First-principles data

the Boltzmann equation for a metal (r2SCAN, scaled by Ziman's formula, with PBEsol's spin-orbit correction) run on Ru₂Ta in Pnma, spin-orbit: if heavy finished: Ziman resistivity ρe-ph at T = 77 K (r²SCAN plus SOC correction, if any) = 6.14 μΩ cm
the Boltzmann equation for a metal (r2SCAN, scaled by Ziman's formula, with PBEsol's spin-orbit correction) run on SnCu₂Li in Pmmn finished: Ziman resistivity ρe-ph at T = 77 K (r²SCAN plus SOC correction, if any) = 2.08 μΩ cm
the Boltzmann equation for a metal (r2SCAN, scaled by Ziman's formula, with PBEsol's spin-orbit correction) run on ReMo₂WK₂O₁₂ in R-3m finished: Ziman resistivity ρe-ph at T = 77 K (r²SCAN plus SOC correction, if any) = 1.72 μΩ cm
the Boltzmann equation for a metal (r2SCAN, scaled by Ziman's formula, with PBEsol's spin-orbit correction) run on rocksalt HfN, spin-orbit: if heavy finished: Ziman resistivity ρe-ph at T = 77 K (r²SCAN plus SOC correction, if any) = 2.36 μΩ cm